monoclinic VPtNaO$_5$ (C2/c) by r2SCAN => m(Pt) 0.04 Bohr magnetons, m(V) -0.04 Bohr magnetons
tetragonal EuSrGe$_2$N$_4$ (I$\bar{4}$) by r2SCAN => m(Eu) 6.74 Bohr magnetons
orthorhombic GaNi$_{14}$Mn (Amm2) by r2SCAN => m(Mn) 3.48 Bohr magnetons, m(Ga) -0.04 Bohr magnetons
monoclinic EuPt$_2$S$_4$O$_{16}$ (C2/m) by r2SCAN => m(Eu) 6.21 Bohr magnetons